Calculated properties

With r2SCAN, we obtain for Ni3Ir in P63/mmc a (ρλ)_max (worst transport axis) of 8.12 ×10⁻¹⁶ Ω m² and a degree of spin polarization of the current of 39 %. Calculations on ScMgAg3 in Cmcm with r2SCAN yield a volume of 18 Å3/atom.